Computed values

K5TaO4 in P4/nbm | DFT (r2SCAN) | energy width ΔE of the transparent range above the lowest plasmon resonance: 4.47 eV | hyperbolic window width ΔE: 1.22 eV | chroma C*: 48 | CIE 1976 lightness (L*): 49 | CIELAB red–green component: 2 | color coordinate b*: 48